| Formula | Symmetry | Case | Theory | Result |
|---|---|---|---|---|
| monoclinic HfCu2Te3 | Cc, no. 9 | (1 0 1) facet | DFT (r2SCAN) | surface energy 0.2 J/m2 |
| Ta8W | I4/mmm | spin-orbit: if heavy | Eliashberg theory (on r2SCAN's linear response, with PBEsol's spin-orbit correction) | coherence length without defects in r2SCAN, with any correction for spin-orbit coupling 72 nm; spread of the superconducting gap over the Fermi surface in r2SCAN, with any correction for spin-orbit coupling 31 %; product of λ and the phonons' mean square energy in r2SCAN, with any correction for spin-orbit coupling 168 meV² |
| tetragonal Hf5ScC6 | P4/mmm, no. 123 | - | DFT (r2SCAN) | logarithmic mean energy of the phonons that couple 39.2 meV; product of λ and the phonons' mean square energy in r2SCAN 553 meV² |
| cubic NiCoFe2 | Fm-3m, no. 225 | - | DFT (r2SCAN) | density 8.27 g/cm³; energy above competing phases 89 meV/atom; states at Fermi level 1.27 per eV per atom |